First-principles data

## Ag3AlS4 in Pmm2
PBEsol results
average DOS within approximately ±0.4 eV of the Fermi level: 0.601 states/eV per atom
configurational energy (I-42m ordering taken as zero): 12.65 meV/atom

## KIrSe2 in P-3m1
mBJ results
harmonic mean of the directional hole effective masses: 1.052 mₑ

## ramsdellite-type TiO2, uniaxial [001] strain of -2.4%
r2SCAN results
calculated minimum vertical band gap: 3.060 eV
measured: unstrained TiO2 (anatase, I41/amd): smallest direct gap = 3.5 eV

## ZnPbO3 in R32
SevenNet-l3i5 (machine-learned potential) results
second-order elastic constant C44: 36.63 GPa
Poisson's ratio ν_H in the Hill approximation: 0.350
longitudinal wave velocity of the polycrystalline aggregate: 4.709 km/s
v_t (polycrystal): 2.260 km/s
Debye temperature from elastic wave velocities: 322.0 K

## TaNbRuCo3 in R3m
PBEsol results
remark: doubtful
net magnetic moment μ: 0.0 μB/atom

## MnFe14Al in Cmmm, +1.5% [001] uniaxial strain, lateral dimensions fixed
MACE-MPA-0 (machine-learned potential) results
strain energy per atom: 2.540 meV/atom
stress along the uniaxial loading direction (positive for tension): 4.570 GPa

## LaCoInGaBi in P1
PET-OMat-S (machine-learned potential) results
Voigt–Reuss–Hill shear modulus: 17.92 GPa
isotropic Young's modulus in the Voigt–Reuss–Hill (VRH) scheme: 48.15 GPa
highest zone-center phonon frequency of the computed cell: 290.9 cm-1
configurational energy (Pmmm ordering taken as zero): 62.38 meV/atom
Poisson's ratio ν_H in the Hill approximation: 0.344
longitudinal wave velocity of the polycrystalline aggregate: 3.105 km/s

## TaRuCoAl in Pmmm, cell parameters taken from TaRuCoCu
HISS results
remark: doubtful: a missing or small moment may come from starting with too little spin, or none
average DOS within approximately ±0.2 eV of the Fermi level: 0.333 states/eV per atom
maximum atom-resolved spin moment: 0.315 Bohr magnetons

## Rh2Co in C2/m
r2SCAN results
atomic volume: 13 Å3/atom

## HfFe4Al8 in I4/mmm, under 2.5 GPa pressure
LDA results
average DOS within approximately ±0.4 eV of the Fermi level: 0.569 states/eV per atom
electron spin polarization in an energy window around E_F: -8.13 %
maximum atom-resolved spin moment: 1.093 Bohr magnetons
MCA energy (positive for easy-axis anisotropy): -0.125 meV/atom
magnetocrystalline anisotropy energy density (positive for an easy axis): -1.541 MJ/m³
orbital moment m_orb of the most strongly magnetic element: 0.028 Bohr magnetons

## Mn2N in Pnnm, (001)-plane biaxial strain: -1%
PBEsol results
atomic volume: 9 Å3/atom

## V2Nb2O7 in C2/m
r2SCAN results
net magnetic moment μ: 0.5 μB/atom

## Ag2Zn2AlGaTe6 in P1
PBEsol results
atomic volume: 29 Å3/atom

## AgCuHgSnTe4 in I-4, +3% uniaxial strain along [100]
PBEsol results
strain energy per atom: 2.521 meV/atom
stress along the uniaxial loading direction (positive for tension): 0.882 GPa

## TaMoCo6 in P-6m2
LAK results
remark: doubtful: it includes the strain energy of another functional's geometry
ΔH_f: 0.3 eV/atom

## NiPtBi3 in P2_1/m
PBEsol results
atomic volume: 23 Å3/atom

## Sn3Pt2Se10 in P-3m1, -1% biaxial strain in the (0001) plane
rev-vdW-DF2 results
atomic volume: 24 Å3/atom

## MgPd5Sn in P4/mmm
PBEsol results
ΔH_f: -0.5 eV/atom

## SnBeS2 in R-3m, under 1.5 GPa pressure
r2SCAN results
average DOS within approximately ±0.2 eV of the Fermi level: 0.144 states/eV per atom

## Ti5Au in P4/mmm
HSEsol results
average DOS within approximately ±0.2 eV of the Fermi level: 0.738 states/eV per atom

## FeTlAl in I4mm
LDA results
remark: doubtful
ΔH_f: 0.2 eV/atom

## V3SnO8 in P2
MGGAC results
average DOS within approximately ±0.4 eV of the Fermi level: 0.171 states/eV per atom
electron spin polarization in an energy window around E_F: 99.98 %
maximum atom-resolved spin moment: 1.137 Bohr magnetons

## Ag2CdPbS3Te in Cm
r2SCAN results
average DOS within approximately ±0.2 eV of the Fermi level: 0.119 states/eV per atom
Voigt–Reuss–Hill shear modulus: 12.49 GPa
isotropic Young's modulus in the Voigt–Reuss–Hill (VRH) scheme: 34.51 GPa
Poisson's ratio ν_H in the Hill approximation: 0.381
longitudinal wave velocity of the polycrystalline aggregate: 3.363 km/s
v_t (polycrystal): 1.473 km/s

## PSiF7 in P-1
rVV10 results
ΔH_f: -2.4 eV/atom